Calculated properties

compound, symmetry, system, method, remark, result
amorphous In-Zn-O with In:Zn = 2:1, -, "O atom (neighbours In at 2.11 Å (which has 6 O), In at 2.11 Å (5 O), In at 2.20 Å (6 O)), no defects, quench #4, broadening = 1 eV, energy calibrated to expt. ZnO peak", LAK with a full core hole on r2SCAN geometries, such values missed their lab check; a learned potential made the glass, "X-ray absorption onset E_onset at the O K edge (0.25 Mb criterion) 531.56 eV; spectral centroid Ec of the oxygen K-edge absorption in the range 528 to 548 eV 538.08 eV; O K-edge NEXAFS peak position (1st of 2) 533.4 eV; E_peak (O K-edge XAS, 2nd of 2 peaks) 537.1 eV"
HfO2, Pca21, "C on O's site next to Ta on Hf's site, charge 0, spin 1/2, on the O site with 3 Hf at a mean 2.10 Å, about C1 symmetry, nucleus: Hf with 6 O at 2.04 to 2.27 Å and 1 C at 2.24 Å, 2.24 Å from the atom with the most spin", DD-PBE0 on HSE06 geometries, hardly checked against measurements for such a metal; this charge is never the stable one; the electron may be partly the host's own; the isotropic part lacks core polarization, ¹⁷⁷Hf isotropic hyperfine parameter a_iso -11.1 MHz; ¹⁷⁷Hf anisotropic hyperfine parameter b (A∥ = a + 2b) 0.87 MHz
N diffusion into the Ru(10-11) surface, -, "adsorbed nitrogen at 4.5 atoms per nm² (3 per cell), only the most loosely bound atom leaving the adlayer, from its most favorable surface site to its most favorable site at most 2.15 Å below the surface", rev-vdW-DF2, not checked against measurements, overall energy barrier without zero-point correction 1.73 eV; ZPE(TS) − ZPE(IS) -0.01 eV; ν0(300 °C) 6.7e+12 s⁻¹
antipolar o-HfO2 (Pbca) with 6.25% La cation substitution compensated by 1.56% vacancies on the O sublattice, -, "Hf30La2O63 SQS supercell, one configuration, matched to the polar phase's (111) plane at +2% biaxial strain, own lowest-energy orientation", HSE06 on r2SCAN+rVV10 geometries, not checked against measurements, "shift of the highest occupied level from its position in the polar Pca2_1 film, using anion alignment -0.04 eV; CBM position referenced to the CBM of the polar Pca21 film, using anion alignment 0.67 eV"
HfO2 on InGaZn4O7 (both amorphous), -, In atom (bonded to 5 O at 2.04 to 2.32 Å; 3.1 Å from the defect's centre; 0.5 Å into the amorphous InGaZn4O7 from the interface) at an O vacancy (charge +2; 2.0 Å into the amorphous InGaZn4O7 from the interface) in a stack, PBEsol ΔSCF on HSE06 geometries, atoms' shifts narrowly missed their lab check; one small model of the interface; includes a wider rearrangement of the stack; atoms move off their sites, defect-induced shift in the In 3d binding energy of the same atom 0.50 eV; initial-state term of ΔEB(In 3d) relative to the same atom in the defect-free model 0.56 eV; final-state relaxation contribution to the In 3d BE shift vs. the same atom with no defect -0.06 eV
"In-Ga-Zn oxide (amorphous, 2:3:1 metal atomic ratio)", -, "O atom (bonded to 1 In, 1 Ga and 2 Zn at 1.85 to 2.30 Å), quenched structure 5, no defects", r²SCAN, such values missed their lab check; a learned potential made the glass, electric quadrupole coupling constant C_Q of the O-17 nucleus 3.22 MHz; asymmetry ηQ of the quadrupole coupling tensor 0.84
"In-Ga-Zn oxide (amorphous, 10:1:1 metal atomic ratio)", -, "Zn atom (bonded to 4 O; 3.80 Å from the defect) at an O vacancy holding one H (charge +1; as H on metal; the missing O was bonded to 3 In and 1 Ga; nearest metals Ga at 1.8 Å, In at 2.2 Å, In at 2.5 Å, In at 2.8 Å and In at 3.6 Å)", HSE06 on r2SCAN geometries, such values missed their lab check; a learned potential made the glass; the structure isn't a minimum in HSE06, ⁶⁷Zn quadrupolar coupling constant C_Q 27.4 MHz
"dangling bond on a Si atom back-bonded to three Si, near the interface between SiO2 and Si-strained Si0.75Ge0.25(001)", -, "0.8 Å into the Si0.75Ge0.25 from interface 2, total charge 0, reaction: Si• + HCl → Si-Cl + H", r2SCAN+rVV10, one path at one site in one model; not checked against measurements, "ΔE(∞), reactants and products each at infinite separation 0.93 eV"